crystal	symmetry	case	functional	remark	result	lab value
Ge4SSe3	Pm	-1% uniaxial strain along [001]	LDA	doubtful	m$_h$* (harmonic average over directions) 0.444 m_0	-
ordered Hf$_{0.5}$Ti$_{0.5}$SiO$_4$	Immm	-	LAK	-	m$_h$* (harmonic average over directions) 1.764 m_0	-
B$_{12}$GeC$_2$	Cm	-	rev-vdW-DF2	doubtful	m$_h$* (harmonic average over directions) 0.710 m_0	-
SnWO$_5$	Cc	-1% uniaxial strain along [010]	TPSS	doubtful	m$_h$* (harmonic average over directions) 8.272 m_0	-
ordered Sr$_{0.5}$Ca$_{0.5}$TiO$_3$	P4mm	+1.2% biaxial strain in the (001) plane	PBEsol	doubtful	m$_h$* (harmonic average over directions) 1.360 m_0	-
ordered SrZr$_{0.5}$Ti$_{0.5}$O$_3$	P4/mmm	at 6 GPa	WC	doubtful	m$_h$* (harmonic average over directions) 1.235 m_0	-
K$_2$Se	P6$_3$/mmc	at 0.5 GPa	WC	-	m$_h$* (harmonic average over directions) 0.564 m_0	-
ordered Zr$_{0.25}$Ti$_{0.75}$O$_2$	P2	-	r²SCAN	-	m$_h$* (harmonic average over directions) 2.171 m_0	-
ordered Hf$_{0.5}$Zr$_{0.5}$SnO$_4$	Cmm2	-	PBEsol	-	m$_h$* (harmonic average over directions) 1.772 m_0	-
CSiO$_4$	I4$_1$md	-2.4% uniaxial strain along [110]	PBEsol	-	m$_h$* (harmonic average over directions) 1.908 m_0; E(ε) − E(0) 1.694 meV per atom; uniaxial stress (tension positive) -2.064 GPa	-
Sr$_2$HfPbO$_6$	Fm$\bar{3}$m	-	r²SCAN	doubtful	m$_h$* (harmonic average over directions) 1.264 m_0	-
TaRuCN	R3m	-	PBEsol	doubtful: the gap is so narrow that the bands may be inverted	m$_h$* (harmonic average over directions) 0.074 m_0	-
YScAlN$_3$	P3m1	-	PBE	-	m$_h$* (harmonic average over directions) 0.430 m_0	-
ordered In$_{0.75}$Ga$_{0.25}$Te$_{0.375}$Se$_{0.625}$	Pm	-2% biaxial strain in the (001) plane	PBE+D3(BJ)	doubtful: the gap is so narrow that the bands may be inverted	m$_h$* (harmonic average over directions) 0.288 m_0	-
Hf$_2$ZrS$_2$Se$_4$	-	2D sheet, +2.25% uniaxial strain in its plane, at right angles to a shortest lattice vector	r²SCAN	-	m$_h$* (harmonic average over directions) 0.226 m_0; E(ε) − E(0) 4.559 meV per atom; uniaxial stress (tension positive) 1.573 N/m	-
ordered Ge$_{0.4}$Si$_{0.6}$	Imm2	-	PBEsol	doubtful: the gap is so narrow that the bands may be inverted	m$_h$* (harmonic average over directions) 0.172 m_0	-
21R-SiC	R3m	-	PBEsol	-	m$_h$* (harmonic average over directions) 0.622 m_0	SiC (6H, P63mc): hole mass 1 m_e (single overall value)
K$_3$TaO$_8$	I$\bar{4}$2m	-	r²SCAN	doubtful	m$_h$* (harmonic average over directions) 3.921 m_0	-
GaP	R-3m	at 4 GPa	LDA	-	m$_h$* (harmonic average over directions) 0.233 m_0	GaP (F-43m) at ambient pressure: hole mass 0.5 m_e (298 K)
PbCdS$_2$	P3m1	at 4 GPa	GLLB-SC	-	m$_h$* (harmonic average over directions) 0.678 m_0	-
RbLiMgF$_4$	P4/mmm	at 8 GPa	PBEsol	doubtful	m$_h$* (harmonic average over directions) 2.286 m_0	-
ordered Sn$_{0.5}$Si$_{0.5}$O$_2$	C2	+1.6% uniaxial strain along [010], other dimensions held	PBEsol	doubtful	m$_h$* (harmonic average over directions) 6.914 m_0	-
LaInV2O8	I-4m2	on the lattice of LaYV2O8	PBE	doubtful	m$_h$* (harmonic average over directions) 4.199 m_0	-
Ba2ScNbO6	Pmm2	-1.2% biaxial strain in the (010) plane	PBE	-	m$_h$* (harmonic average over directions) 1.609 m_0	-